{"formula": "wolframite-type MnMoO4", "xc": "HSEsol", "remark": "in its own antiferromagnetic order", "net moment [μB/atom]": 0.00}
{"formula": "MnAl2O4 spinel", "sg": "Fd-3m, no. 227", "xc": "optB86b-vdW", "remark": "in its own antiferromagnetic order", "net moment [μB/atom]": 0.00}
{"formula": "CoGa3", "sg": "P42/mnm", "xc": "revPBE", "net moment [μB/atom]": 0.00}
{"formula": "Eu", "sg": "Im-3m, no. 229", "xc": "r2SCANh", "remark": "in its own antiferromagnetic order", "net moment [μB/atom]": 0.00}